Calculated properties

compound, symmetry, method, n(0), high-frequency relative permittivity, refractive index at 589 nm, optical birefringence (λ → ∞), birefringence Δn at 589 nm, Abbe value
RaSiH6, R-3m, r2SCAN shifted to the HSE06 gap, 1.96, 3.83, 2.01, 0.062, 0.068, 24